## PdAu12Ag3 (P4/mmm), neutral palladium interstitial (Pd_i), 32-atom cell
r2SCAN meta-GGA results
max. displacement of host atoms: 0.994 Å